[r²SCAN] amorphous In-Ga-Zn-O (In:Ga:Zn = 1:3:6), Ga atom (bonded to 4 O; 2.98 Å from the defect) at interstitial H (charge -1; as a hydroxyl; nearest metals Zn at 2.3 Å, Zn at 2.3 Å, Zn at 2.6 Å, Zn at 2.7 Å and In at 2.8 Å) (remark: not checked against measurements; a learned potential made the glass; metals trap two of the electrons, and in HSE06 such forms are almost never as stable as charge +1; without the cell's charged background, about 0.2 eV higher per unit of positive charge; with the core hole its sign may differ): initial-state Ga 1s core-level binding energy shift relative to the Ga average in the defect-free film = 0.11 eV, initial-state Ga 1s core-level shift (CLS) from the same atom's binding energy in the pristine structure = 0.08 eV
[PBEsol on HSE06 geometries] m-HfO2, Rh_Hf defect, charge +1, spin 1, about C1 symmetry, nucleus: O with 1 Rh at 1.84 Å and 2 Hf at 2.31 to 2.33 Å, 1.84 Å from the atom with the most spin: isotropic hyperfine interaction with the oxygen-17 nucleus = -7.50 MHz, A_dip(¹⁷O) (A∥ = A_iso + 2A_dip) = -16.0 MHz, net spin within the atom's Voronoi cell = 0.413 electrons
[RPBE on rescaled rev-vdW-DF2 geometries] Ni-terminated δ-Ni2Si(100) with Ir substituted for one Si atom 0.6 Å below the surface, lattice parameters b < a < c (remark: the same calculation in rev-vdW-DF2 missed its lab check on pure metals): impurity segregation energy, E(this site) − E(same site type 3.5 Å deep) = -0.38 eV
[RPBE//rev-vdW-DF2] NH3 adsorbed on the Ru(0001) surface precovered with 9.8 × 10^14 CO/cm², lateral cell area: 1.02 nm² (remark: the same calculation in rev-vdW-DF2 missed its lab check on clean surfaces): adsorption energy E_ads (negative = bound) = -0.79 eV, E_ads − E_ads(clean surface), positive if weaker = -0.15 eV